Calculated properties

Si(110) with an overlayer of SiO₂, Si atom (bonded to 4 Si at 2.35 to 2.36 Å; 3.0 Å from the defect's centre; 6.5 Å into the Si from the interface) at interstitial H (charge +1; 7.6 Å into the Si from the interface) in a stack
functional: PBEsol ΔSCF on HSE06 geometries
remark: atoms' shifts narrowly missed their lab check; one small model of the interface; the frozen core made Si's shifts 12% too large in test molecules
ΔEB(Si 2p) relative to the same atom in the defect-free system: 0.34 eV
ΔEB^initial(Si 2p) vs. the same atom without the defect: 0.35 eV
final-state contribution to the Si 2p core-level shift relative to the same atom without the defect: -0.01 eV